DFT results

Er2CuAl3 (space group R-3m), -1.6% uniaxial strain along [0001] by SevenNet-0 (machine-learned potential) -> elastic strain energy 1.495 meV per atom, axial stress under uniaxial loading (tensile positive) -1.604 GPa